{"compound": "Ag4SnTe5", "space_group": "I4/m", "method": "r²SCAN+rVV10", "450 nm reflectance [%]": 32, "550 nm reflectance [%]": 45, "633 nm reflectance [%]": 53, "650 nm reflectance [%]": 53}